First-principles data

tetragonal Bi2O2Se (bismuth oxyselenide) (I4/mmm), [001] axis strained uniaxially by -0.8%
functional: PBEsol+D3(BJ)
energy relative to the unstrained cell: 0.422 meV/atom
uniaxial stress, positive in tension: -0.948 GPa

zircon-type ScPO4 (I41/amd), +2% biaxial strain in the (001) plane, other dimensions held
functional: PBE
energy relative to the unstrained cell: 6.247 meV/atom
mean in-plane stress, positive in tension: 4.848 GPa

trigonal InGa3N3Sb (P3m1), -0.5% (0001) biaxial strain
functional: GFN1-xTB (tight binding)
energy relative to the unstrained cell: 0.387 meV/atom
mean in-plane stress, positive in tension: -1.033 GPa

cubic ordered Si0.125Ge0.875 (P-43m), -1% (110) biaxial strain
functional: r²SCAN
energy relative to the unstrained cell: 2.408 meV/atom
mean in-plane stress, positive in tension: -1.841 GPa